Calculated properties

Calculations on tetragonal Sr2Zn3As2O2 [I4/mmm, tetragonal] with r2SCAN yield a band gap Eg neglecting spin-orbit coupling (r2SCAN) of 1.07 eV.
Calculations on rhombohedral Sr3CdPtO6 [R-3c, rhombohedral] with r²SCAN+SOC yield an electronic band gap at the r2SCAN+SOC level of 2.60 eV.